First-principles data

* CaGa₄O₇ (space group C2/c, #15), Re on the Ga site (site 2 of 2), substitution level 1/8: optB86b-vdW total spin magnetic moment of the cell 2.001 Bohr magnetons, maximum atom-resolved spin moment 1.544 Bohr magnetons
* Cd₆ZnS₇ (space group I-4m2, #119), neutral S vacancy (site 3 of 4), periodic cell with 28 atoms: HSE06 mean outward displacement of first-shell atoms from the defect site -0.234 Å, maximum change in position of a host atom 0.792 Å
* NiNbP₂ (11-20) (space group P6₃/mmc, #194), thickness t = 8.4 Å: r2SCAN+rVV10 D(E) averaged from about 0.2 eV below to about 0.2 eV above EF 0.404 states/eV per atom
* Ti₂MoSb (1 1 0) (space group P4/mmm, #123), thickness t = 4.8 Å: PBEsol D(E) averaged from about 0.2 eV below to about 0.2 eV above EF 1.129 states/eV per atom